Calculated properties

PbSiGe2 in Pmm2 | MACE-MPA-0 (machine-learned potential) | bulk modulus: 47 GPa
InAl3Sb4 in Fmmm, #69 | DFT (PBEsol) | bulk modulus: 65 GPa
VZnCd2Sn3 in C2/m, #12 | SevenNet-l3i5 (machine-learned potential) (remark: not the ground state; doubtful: it relaxed to a cell whose proportions differ from the given one's by over 8%) | bulk modulus: 50 GPa
VCrNi12In2 in I4/mmm, #139 | PET-OMat-S (machine-learned potential) | bulk modulus: 176 GPa